CdGeN2 (space group I-42d, no. 122), light: 520, lifetime: 1, gap: HSE06, bands: semilocal; a photovoltaic cell's simulation (drift-diffusion, with HSE06's gap and AMSET on r2SCAN's bands); optical-to-electrical conversion efficiency under 520 nm laser irradiation: 54.6 %; Voc under 520 nm laser irradiation: 1.58 V; short-circuit current per unit incident power under 520 nm laser illumination: 412 mA/W; fill factor (FF) under a 520 nm laser: 84 %
enargite-type Cu3PS4, light: 520, lifetime: 1, gap: HSE06, bands: semilocal; a photovoltaic cell's simulation (drift-diffusion, with HSE06's gap and AMSET on r2SCAN's bands); optical-to-electrical conversion efficiency under 520 nm laser irradiation: 42.1 %; Voc under 520 nm laser irradiation: 1.63 V; short-circuit current per unit incident power under 520 nm laser illumination: 355 mA/W; fill factor (FF) under a 520 nm laser: 73 %
Bi2Mg8Te5 (space group C2, no. 5), light: 520, lifetime: 1, gap: G0W0, bands: semilocal; a photovoltaic cell's simulation (drift-diffusion, with G0W0's gap and AMSET on r2SCAN's bands); optical-to-electrical conversion efficiency under 520 nm laser irradiation: 0.00 %
chalcopyrite CuGaS2, light: 520, lifetime: 1, gap: HSE06, bands: semilocal; a photovoltaic cell's simulation (drift-diffusion, with HSE06's gap and AMSET on r2SCAN's bands); optical-to-electrical conversion efficiency under 520 nm laser irradiation: 59.2 %; Voc under 520 nm laser irradiation: 1.68 V; short-circuit current per unit incident power under 520 nm laser illumination: 412 mA/W; fill factor (FF) under a 520 nm laser: 85 %
Bi2Mg10Te7 (space group C2, no. 5), light: 520, lifetime: 1, gap: HSE06, bands: semilocal, shift: -0.2; a photovoltaic cell's simulation (drift-diffusion from r2SCAN+rVV10 and HSE06, with an input set by hand) (remark: with an input set by hand); optical-to-electrical conversion efficiency under 520 nm laser irradiation: 41.7 %; Voc under 520 nm laser irradiation: 1.27 V; short-circuit current per unit incident power under 520 nm laser illumination: 413 mA/W; fill factor (FF) under a 520 nm laser: 80 %
chalcopyrite LiInTe2, light: 520, lifetime: 1, gap: G0W0, bands: semilocal; a photovoltaic cell's simulation (drift-diffusion, with G0W0's gap and AMSET on r2SCAN's bands); optical-to-electrical conversion efficiency under 520 nm laser irradiation: 0.00 %